First-principles data

DFT (PBEsol) gives ordered Zr0.25Ti0.75Si in Pmc21 (ordered, space group Pmc21, 30% unlike pairs) a DOS within ~0.4 eV of E_F of 0.393 states/eV per atom and a total energy with respect to the P21/m-ordered phase of 3.272 meV atom⁻¹.

r²SCAN+SOC predicts that InTaSe4 in Cmmm (same cell size and shape as BiTaSe4) has a DOS within ~0.2 eV of E_F of 0.183 states/eV per atom.

DFT (PBEsol) predicts that CaPbPt3O8 in R3m (remark: doubtful: it includes the strain energy of another functional's geometry) has a formation enthalpy of -1.08 eV/atom.

DFT (PBEsol) gives a two-dimensional structure of Sn2GeMgO4 (+0.8% uniaxial strain along the shortest lattice vector) (remark: doubtful) an ionization energy of 4.63 eV.